Calculated properties

At the DFT (r2SCAN) level, Ga$_{8}$FeY$_{2}$ (P4/mmm) (remark: metallic, and in good metals electrons carry most of the heat) shows a bulk over shear modulus of 1.53, a longitudinal sound speed of 4.70 km/s, a transverse sound speed of 2.78 km/s, a mean sound speed of 3.08 km/s, a Debye temperature of 350 K and a minimum lattice thermal conductivity of 0.83 W/(m K).
At the r²SCAN+U level, CrPO$_{4}$F (P$\bar{1}$) shows a shear modulus of 39.2 GPa, a Young's modulus of 95.8 GPa, a Poisson ratio of 0.22, a density of 3.41 g/cm³, a hydrostatic bulk modulus of 48.0 GPa and a universal anisotropy index of 6.5.
At the DFT (r2SCAN) level, Sc4MgIr2Zn (R-3m) shows a bulk modulus of 117 GPa.
According to DFT (r2SCAN), Sc3Ru2Sn (P4/mmm) has a unscreened plasma energy of free electrons of 4.50 eV, a least unscreened plasma energy over polarisations of 3.83 eV, a lowest plasmon of 13.74 eV, a plasmonic quality −ε1/ε2 at 633 nm of 0.07, a sunlight absorbed by an opaque piece of 44 % and a daylight through a 10 nm film of 26 %.
At the DFT (r2SCAN) level, Ag$_{6}$Ca$_{5}$Ba (Cmmm) shows an interband ε2 (3 eV) of 5.5 and an interband ε2 (5 eV) of 2.9.
At the r²SCAN with spin–orbit coupling level, tavorite LiMgSO$_{4}$F shows a valence spin splitting of 0.00 meV, a valence spin splitting coefficient α of 0.00 eV Å, a conduction spin splitting of 0.00 meV and a conduction spin splitting coefficient α of 0.00 eV Å.
According to DFT (r2SCAN), Sn$_{3}$Lu$_{5}$O (P6$_{3}$/mcm) has a permittivity at 633 nm (ε1) of 9.7 and a permittivity at 633 nm (ε2) of 16.
At the DFT (r2SCAN) level, phenakite-type ZnLiPO$_{4}$ shows an electron mass (in the ab plane) of 0.54 m_e and an electron mass (along c) of 0.53 m_e.
At the r²SCAN+rVV10 level, Hf$_{2}$MnK$_{2}$Se$_{6}$ (C2/m) shows a sizes of spin moments (with spin-orbit coupling, Mn) of 4.42 μB.
At the r²SCAN+rVV10 level, GaNaCl$_{3}$ (P2$_{1}$/c) shows a field gradient Vzz (Na) of -0.29 ×10²¹ V/m², a field gradient's asymmetry (Na) of 0.70, a quadrupole coupling size (Na) of 0.732 MHz, a highest NQR line (Na) of 0.394 MHz, a field gradient Vzz (Ga) of -9.73 ×10²¹ V/m² and a field gradient's asymmetry (Ga) of 0.23.
At the DFT (r2SCAN) level, CaV2O6 (Pmn21) shows a hole mass (along c) of 3.9 m_e, a hole mass (along a) of 7.3 m_e and a hole mass (along b) of 30 m_e.
According to r²SCAN+U+rVV10, CdI2-type TiCl$_{2}$ has an electrons per atom (filled shells, Ti 3d) of 2.7, a band centre from the valence band top (filled shells, Ti 3d) of -1.43 eV, an electrons per atom (filled shells, Cl 3p) of 5.5 and a band centre from the valence band top (filled shells, Cl 3p) of -4.60 eV.